Computed values

- cubic SnBa$_{3}$O$_{5}$ [P$\bar{4}$3m, No. 215]: DFT (PBEsol) (remark: doubtful: the cell is unstable against strain in DFT) bulk modulus B 72 GPa
- trigonal praseodymium(III) oxide [P$\bar{3}$m1, No. 164], (11$\bar{2}$0) in-plane biaxial strain of -3.6%: DFT (PBEsol) magnetic moment per atom 0.80 μB/atom
- Cs2Rh2NiS4 [Cmme], -0.8% biaxial strain in the (001) plane: hybrid DFT (HSE06) theoretical minimum direct energy gap 0.676 eV
- tetragonal NpSbSe [P4/nmm, No. 129]: PET-OMat-S (machine-learned potential) lowest zone-center optical phonon frequency (negative if imaginary) 57.98 cm-1
- orthorhombic Ga$_{3}$ZnTi$_{2}$ [Cmmm, No. 65], under uniaxial strain of -1.5% in the [100] direction, other dimensions fixed: DFT (r2SCAN) mean nearest-neighbour distance 2.671 Å, smallest first-neighbour distance of titanium 2.674 Å, longest Ti–X distance (X = first-shell neighbor) 2.903 Å
- monoclinic PS [C2/m, No. 12]: HSE06+D3(BJ) theoretical minimum direct energy gap 1.965 eV
- Mo6NiGa [Pm-3]: hybrid DFT (HSE06) (remark: doubtful: it includes the strain energy of another functional's geometry) heat of formation 0.00 eV/atom
- tetragonal Hf$_{3}$B$_{2}$ [P4/mbm, No. 127], in the Ta$_{3}$B$_{2}$ lattice: PET-OMat-S (machine-learned potential) C$_{44}$ 161.3 GPa, Voigt-Reuss-Hill Poisson ratio ν$_{VRH}$ 0.304, v$_{L}$ (polycrystal) 5.218 km s⁻¹, isotropic aggregate V$_{S}$ 2.770 km s⁻¹, Debye temperature Θ$_{D}$ from the average sound velocity 394.8 K